An ordered monolayer of the phosphonic acid C10H6F17O3P (R-PO(OH)2 → RPO3H* + ½ H2, R = 1H,1H,2H,2H-perfluorodecyl) on Cu(100) (clean surface) (2.25 × 10¹⁴ molecules/cm², 1 per cell) was studied in r²SCAN+rVV10 on rev-vdW-DF2 geometries (remark: not checked against measurements), where its reaction energy per molecule (from the uncoated surface and the gas, negative if favourable) equals -2.63 eV and its work function of the uncoated surface equals 4.65 eV.